{"compound": "monoclinic ordered GaTe0.5Se0.5", "space_group": "C2/m", "method": "HSE06+D3(BJ)", "mean electron effective mass [m_e]": 0.30}
{"compound": "monoclinic Sn2SiSe4", "space_group": "Cm", "method": "r2SCAN meta-GGA", "mean electron effective mass [m_e]": 0.49}
{"compound": "LiCu2TaS4", "space_group": "P-42m", "method": "DFT (PBEsol)", "mean electron effective mass [m_e]": 1.06}
{"compound": "trigonal AlGeTe3", "space_group": "P-31m", "system": "sheet, 2 layers", "method": "r2SCAN+D3(BJ)", "mean electron effective mass [m_e]": 0.23}
{"compound": "orthorhombic Fr2GeAs2", "space_group": "Ibam", "method": "HISS", "mean electron effective mass [m_e]": 0.17}
{"compound": "monoclinic CdZn3SeTe3", "space_group": "Cm", "method": "r2SCAN meta-GGA", "mean electron effective mass [m_e]": 0.11}
{"compound": "hexagonal BaSrNi2O6", "space_group": "P-6m2", "method": "r2SCAN+rVV10", "mean electron effective mass [m_e]": 1.42}
{"compound": "monoclinic TiSn3S3Se5", "space_group": "Pm", "method": "r2SCAN-L", "mean electron effective mass [m_e]": 0.74}
{"compound": "rhombohedral BaMgSeSO8", "space_group": "R3", "method": "r2SCAN meta-GGA", "mean electron effective mass [m_e]": 0.74}
{"compound": "orthorhombic In4PAsSb2", "space_group": "Amm2", "method": "HSE06 hybrid DFT", "remark": "doubtful: the gap is so narrow that the bands may be inverted", "mean electron effective mass [m_e]": 0.02}
{"compound": "Ag4Ta3NbO12", "space_group": "Im-3m", "method": "DFT (PBEsol)", "mean electron effective mass [m_e]": 0.33}
{"compound": "monoclinic Ga4SeSTe4", "space_group": "Cm", "method": "DFT-LDA", "mean electron effective mass [m_e]": 0.13}
{"compound": "SrYLuF8", "space_group": "C2", "method": "TASK", "mean electron effective mass [m_e]": 2.95}
{"compound": "WMoO6", "space_group": "Pm", "method": "r2SCAN+rVV10", "remark": "doubtful", "mean electron effective mass [m_e]": 0.82}
{"compound": "Rb2GeClBr3", "space_group": "Immm", "method": "vdW-DF2", "mean electron effective mass [m_e]": 0.24}
{"compound": "tetragonal FrCdP", "space_group": "P4/nmm", "method": "r2SCAN meta-GGA", "mean electron effective mass [m_e]": 0.11}